Computed values

* amorphous Ga-Zn oxide (Ga:Zn = 2:1), O atom (bonded to 3 Ga; 2.35 Å from the defect) at interstitial H (charge -1; as a hydroxyl; nearest metals Ga at 2.5 Å, Ga at 2.5 Å, Ga at 2.6 Å, Ga at 3.0 Å and Ga at 3.1 Å): r2SCAN meta-GGA (remark: not checked against measurements; a learned potential made the glass; metals trap two of the electrons; includes a lasting rearrangement of the glass; without the cell's charged background, about 0.2 eV higher per unit of positive charge; with the core hole its sign may differ) initial-state chemical shift of the O 1s binding energy from its mean in the defect-free film 0.18 eV, initial-state ΔBE(O 1s) vs. the same atom without the defect -0.44 eV